First-principles data

compound & space group & case & functional & remark & result \\
\hline
surface-fluorinated monoclinic HfO$_{2}$($\bar{1}$11) (F coverage: 18.3 atoms/nm²) & - & reaction Hf* + 4 F* + CO(g) → Hf vacancy + HfF4(CO)(g) at a top Hf atom (originally bonded to 6 F; already out on the surface, 6.3 Å from its lattice site), with surface reconstruction, 1.31 nm² surface cell & RPBE//r2SCAN+rVV10 & not checked against measurements; the surface has many rebuilt forms, and lower ones may exist; the surface is metastable, as it has a lower form & overall reaction energy per atom removed 0.79 eV \\
bixbyite Y$_{2}$O$_{3}$ & - & Y-site Si neighboring Y-site Ge, lowest-energy configuration for each charge state & DFT (r2SCAN) & its two charges lie on unlike sites or axes; not checked against measurements & charge-state transition level (2+/0) referenced to the VBM 2.56 eV; pressure coefficient of the energy separation from the VBM up to the (+2/0) level 44 meV/GPa; pressure coefficient of E$_{C}$ − ε(+2/0) -17 meV/GPa \\
polar orthorhombic (Pca21) HfO2 with Lu on 6.25% of the cation sites and compensating vacancies on 1.56% of the O sites & - & (111) film at 0% biaxial strain, one quasi-random Hf30Lu2O63 cell, uniform polarization reversal with oxygen crossing the cation planes, through Pbcm & DFT (r2SCAN) & the same calculation in r2SCAN+rVV10 missed its lab check; real films switch at far lower fields & forward-switching intrinsic E$_{c}$, from the steepest gradient of the energy–polarization path 19.9 MV/cm; backward-switching intrinsic E$_{c}$, from the steepest gradient of the energy–polarization path 19.4 MV/cm \\
gas-phase reaction Hf(CH3O)3Cp + SiH(OSiH3)3 → HfH(CH3O)2Cp + Si(OCH3)(OSiH3)3 & - & second reactant: a molecular model of a hydride; surface modeled: silica & ωB97X-D3(BJ) & - & reaction entropy change ΔS at 298 K and a pressure of 1 bar 11.0 J/(mol K); ZPE contribution to the enthalpy of reaction -2.2 kJ mol⁻¹ \\
Rh$_{2}$Si & Pnma, #62 & (100) surface, Co2Si-type structure, axes b < a < c, 16.4 Å slab, relaxed in the 1×1 cell, cut between atomic planes 0.72 Å apart, with Rh outermost on both sides, on one of the slab's two faces, for the Si atom 0.51 Å below the outermost atom & DFT (r2SCAN) & - & out-of-plane displacement Δz from the bulk site (positive outward) -0.19 Å; displacement parallel to the surface from the ideal bulk site 0.21 Å; Bader charge 0.89 e; nearest Si–Rh separation 2.319 Å \\
gaseous W(PH3) & - & name: (phosphine)tungsten & binary-encounter-Bethe (BEB) theory on G0W0 levels//ωB97X-D3(BJ) & not checked against measurements; a ground state's spin is unsure & peak value of the total electron ionisation cross-section Q$_{ion}$ 14.4 Å²; electron energy E$_{max}$ at peak ionization cross section 50 eV \\
c-BN & - & N-site Br & hybrid DFT (HSE06) & - & max. stable charge state q 2 e \\
alpha-quartz SiO2 & P3221 & B on Si's site next to interstitial Na, charge +1, spin 1/2, about C1 symmetry, nucleus: Na with 6 O at 2.20 to 2.62 Å, part of the defect, 2.26 Å from the atom with the most spin & hybrid DFT (HSE06) & not fully relaxed & ²³Na nuclear quadrupole coupling constant -4.25 MHz; quadrupolar asymmetry parameter η$_{Q}$ 0.82; Voronoi atomic spin population ρ -0.001 electrons; local s-channel spin population (PAW-sphere projection) -0.001 electrons; atomic p spin population ρ$_{p}$ (PAW sphere) -0.001 electrons \\
Mo(110) with no preadsorbed species & - & band of the symmetric Mo-C stretch of CH bonded to two C and two Mo (mixed with the skeletal bend at CH bonded to two C and two Mo; Mo-C stretch of CH bonded to two C and Mo; one mode per cell) at the reacting site before the step C5H5* + H* → CpH (earlier: CpH dissociates at a bond to H), supercell cross-section 1.1 nm² & r2SCAN+rVV10 & such values missed their lab check in r2SCAN+rVV10 & harm. freq. 359 cm⁻¹; harmonic band position after H → D exchange 350 cm⁻¹ \\
ZnO & - & Zn-site Na neighboring Zn-site Cu, defect charge -1, Cs point symmetry & HSE06 at r2SCAN's lattice & - & ⟨d(Na–O)⟩ over 4 O neighbors of the defect Na 2.192 Å \\
breakdown of CH$_{2}$CO already adsorbed on rhodium (100) into CH$_{2}$* and CO* & - & - & RPBE//rev-vdW-DF2 & - & activation energy (E$_{a}$) relative to the adsorbed reactant state 0.39 eV; transition-state level on the energy profile, with the gas-phase reactant as zero -0.84 eV \\
4H-SiC & P6$_{3}$mc, #186 & H in an interstitial position neighboring Si-site As, Si site with quasi-cubic stacking, spin magnetic moments of 1 μB in the +1 charge state and 0 μB in the 0 charge state, with the +1 state in a metastable atomic configuration & r2SCAN + one-dimensional multiphonon theory with HSE06 coupling & one charge is never the lowest (negative U); such values missed their lab check badly, and real capture can be far faster & hole capture cross section by direct multiphonon emission at room temperature for the defect in charge state 0 1.4e-16 cm² \\
amorphous Ga2O3 & - & O atom (neighbours Ga at 1.83 Å (which has 4 O), Ga at 1.88 Å (5 O), Ga at 2.03 Å (5 O)), defect-free, quenched sample 5 & r2SCAN ΔSCF & not checked against measurements; a learned potential made the glass & O 1s BE shift vs. mean O BE of the defect-free film -0.22 eV \\
W vacancy near the amorphous HfO$_{2}$/monolayer WSe$_{2}$ interface & - & 3.2 Å into the monolayer WSe2 from interface 1, at a site bonded to 6 Se, Fermi level at the VBM of monolayer WSe2, against bcc W & HISS & one site in one model; the carrier is trapped on other atoms nearby; the defect moves or rebonds away from this site; a hybrid's energy for a metal is a doubtful reference; not checked against measurements & defect formation energy E$_{f}$ for q = +1 4.78 eV; defect formation energy E$_{f}$ for q = 0 5.57 eV \\
Al(CH3CH(CH2)CH3)2(Me-amd) adsorbed on Al-terminated NiAl(100) & - & Me-amd: N,N'-dimethylacetamidinate & rev-vdW-DF2 & this method missed its lab check on binding energies; some starts fell apart, so it may be short-lived & harmonic Gibbs free energy of adsorption at 10 Pa and 200 °C -1.31 eV; harmonic Gibbs free energy of adsorption at 10 Pa and 300 °C -0.94 eV; harmonic Gibbs free energy of adsorption at 10 Pa and 400 °C -0.58 eV \\
(0001) surface of InN, hydrogen-terminated away from the reaction site & - & reaction GeH4(g) + NH2* → NH(GeH3)* + H2(g) (exchange with a surface group; the two bonds swap partners) at a surface In atom, θ_H = 0.75 ML, neighbouring In site occupied by H, cell area 1.30 nm² & ωB97M-V//r2SCAN+rVV10 & not checked against measurements; the surface rearranged as it relaxed & adsorption energy before reaction (negative if bound) -0.58 eV; energy of the separated products relative to the separated reactants 0.33 eV; energy of reaction from isolated reactants to adsorbed products, before any product desorbs 0.32 eV; energy needed to release the adsorbed product into the gas phase 0.01 eV \\